Simulation summary

aq. reaction producing SiH3(OH) + SiF(OH)(OSiH3)2 from HF + Si(OH)(OSiH3)3, undissociated solutes at 1 mol L⁻¹ in pure water, no explicit solvent molecules by ωB97M-V/C-PCM//B3LYP-D4 (remark: checked against only a few measurements) -> ΔG_rxn at 25 °C -24.2 kJ/mol
gaseous GeCl3(dmp), name: trichloro(3-dimethylaminopropyl)germane by ωB97M-V without VV10//ωB97X-D3(BJ) (remark: not checked against measurements) -> average static electronic dipole polarizability 21.0 Å^3